First-principles data

the reaction NiCp(NO)* → Ni(cyclo[CCHCHCHCH])(NO)* + H* on Ni-terminated δ-Ni2Si(100) (axes b < a < c) precovered with 15.3 Si per nm², 1.05 nm² cell
functional: optB88-vdW//rev-vdW-DF2
remark: the same calculation in rev-vdW-DF2 missed its lab check on clean surfaces' barriers; the surface itself rearranges; an adsorbed state may be short-lived; a lower path, on which other bonds change too, may exist
E_TS − E(separately adsorbed products): 2.82 eV

decomposition of surface-bound SiH2Cl2 to surface-bound SiHCl2 and H on Si-terminated PtSi(011) (b < a < c) bearing an Cl precoverage of 6.3 per nm², surface cell area 1.58 nm²
functional: RPBE//rev-vdW-DF2
remark: the surface itself rearranges
E_TS − E(separately adsorbed products): 0.63 eV
E_TS relative to the gas-phase reactant: 2.01 eV

surface reaction CH3CH2I_ads → CH3CHI_ads + H_ads on Mo(110) with 5.3 × 10¹⁴ cm⁻² of preadsorbed Br, surface cell area 1.12 nm²
functional: rev-vdW-DF2
remark: this method missed its lab check on clean surfaces' barriers; an adsorbed state may be short-lived; the layer rearranges into a higher form than its reference, and a lower one may exist; the path may rise further; only an estimate, as no saddle converged; further bonds break past the saddle; the top lies below the separated reactants or products
E_TS − E(separately adsorbed products): -1.88 eV

Si2H6* + Br* → SiH3SiH2* + HBr* on Si-terminated Mo3Si(110) with a Br precoverage of 7.4 per nm², surface cell area 1.35 nm²
functional: RPBE//rev-vdW-DF2
remark: the layer rearranges into a higher form than its reference, and a lower one may exist; an adsorbed state may be short-lived; the barrier may be too low, as DFT didn't follow the whole path
E_TS − E(separately adsorbed products): 1.59 eV

the reaction Al(CH3)3* → Al(CH3)2* + CH3* on Al/Ni-terminated NiAl(110) precovered with 1.2 iPr-amd per nm², 1.64 nm² cell, iPr-amd: N,N'-diisopropylacetamidinate
functional: optB88-vdW//rev-vdW-DF2
remark: the same calculation in rev-vdW-DF2 missed its lab check on clean surfaces' barriers; the saddle has no imaginary mode on a rigid slab
E_TS − E(separately adsorbed products): 0.60 eV

the reaction SiH4* + Cl* → SiH3* + HCl* on Rh(211) precovered with 5.6 Cl per nm², 1.07 nm² cell
functional: optB88-vdW//rev-vdW-DF2
remark: the same calculation in rev-vdW-DF2 missed its lab check on clean surfaces' barriers; an adsorbed state may be short-lived; only an estimate, as no saddle converged
E_TS − E(separately adsorbed products): 1.88 eV

Cl transfer to the surface (SiH3Cl* → SiH3* + Cl*) on the Si-terminated (112) slab of tetragonal WSi2 with a preadsorbed F layer of 16.9 atoms nm⁻², surface cell area 1.24 nm²
functional: optB88-vdW//rev-vdW-DF2
remark: the same calculation in rev-vdW-DF2 missed its lab check on clean surfaces' barriers; the surface itself rearranges; the layer rearranges into a higher form than its reference, and a lower one may exist; the layer has a lower arrangement that the search missed; may include a further rebuilding of the surface
E_TS − E(separately adsorbed products): 3.22 eV

CH3* → CH2* + H* over Ni/Si-terminated NiSi(111) already carrying 5.2 CH3/nm², surface cell area 1.16 nm²
functional: optB88-vdW//rev-vdW-DF2
remark: the same calculation in rev-vdW-DF2 missed its lab check on clean surfaces' barriers; the layer rearranges into a higher form than its reference, and a lower one may exist
E_TS − E(separately adsorbed products): 0.41 eV

reaction HCOOH* → HCO* + OH* on Ru(10-15) precovered with 2.4 Me-amd per nm², 1.69 nm² cell, Me-amd: N,N'-dimethylacetamidinate
functional: RPBE//rev-vdW-DF2
remark: an adsorbed state may be short-lived
E_TS − E(separately adsorbed products): 0.66 eV

the reaction SiH2Cl2* → SiH2Cl* + Cl* on Si-terminated MnP-type RhSi(011) (axes b < a < c) precovered with 8.8 Cl per nm², 1.58 nm² cell
functional: RPBE//rev-vdW-DF2
remark: the layer rearranges into a higher form than its reference, and a lower one may exist; an adsorbed state may be short-lived
E_TS − E(separately adsorbed products): 1.15 eV

H transfer to the surface (Si3H8* → SiH3SiHSiH3* + H*) on the Si-terminated NbSi2(10-12) slab with a preadsorbed Cl layer of 9.1 atoms nm⁻², surface cell area 1.53 nm²
functional: r2SCAN+rVV10//rev-vdW-DF2
remark: the same calculation in rev-vdW-DF2 missed its lab check on clean surfaces' barriers; the surface itself rearranges; the layer rearranges into a lower form than its reference; the layer rearranges into a higher form than its reference, and a lower one may exist; the layer has a lower arrangement that the search missed; the barrier may be too high, as the path starts above the reactants' lowest state; the search may have missed a lower arrangement of the layer; may include a further rebuilding of the surface
E_TS − E(separately adsorbed products): 1.95 eV

reaction Si3H8* + Cl* → SiH3SiH2SiH2* + HCl* on Ru/Si-terminated CsCl-type RuSi(110) precovered with 7.2 Cl per nm², surface cell area 0.97 nm²
functional: optB88-vdW//rev-vdW-DF2
remark: the same calculation in rev-vdW-DF2 missed its lab check on clean surfaces' barriers; an adsorbed state may be short-lived; the surface itself rearranges; the layer rearranges into a higher form than its reference, and a lower one may exist; the barrier may be too high, as the path starts above the reactants' lowest state; the barrier may be too low, as DFT didn't follow the whole path
E_TS − E(separately adsorbed products): 1.36 eV